Simulation summary

crystal, theory, remark, result
"Cl in fcc Ir: grain-boundary diffusion, Σ9 (221)[1-10] symmetric tilt", RPBE, the same calculation in r2SCAN missed its lab check, "substitutional chlorine energy relative to the most stable chlorine state there 0.00 eV; energy of the Cl_Ir–V_Ir pair relative to the most stable Cl state there 0.23 eV; relative energy of the Cl interstitial or interstitialcy, referenced to the most stable Cl state there 1.70 eV"
Cl migration along the Σ5 (210)[001] symmetric tilt grain boundary in fcc Cu, PBEsol, the same calculation in r2SCAN missed its lab check, "substitutional chlorine energy relative to the most stable chlorine state there 0.06 eV; energy of the Cl_Cu–V_Cu pair relative to the most stable Cl state there 0.00 eV; relative energy of the Cl interstitial or interstitialcy, referenced to the most stable Cl state there 0.29 eV"